Computed values

We ran rev-vdW-DF2 on H adatom on Rh(111) with 2.5 MeCp per nm² preadsorbed (1.57 nm² of surface per periodic cell) (remark: this method missed its lab check on clean surfaces) and found that its E_f [reference species: H₂(g)] is -0.41 eV.
We ran RPBE//rev-vdW-DF2 on cyclic CH(O)CHCHCHCHCH adsorbed on the Ir(100) surface (remark: the same calculation in rev-vdW-DF2 missed its lab check) and found that its formation energy E_f with respect to gaseous H₂O, CH₄ and H₂ is 7.50 eV.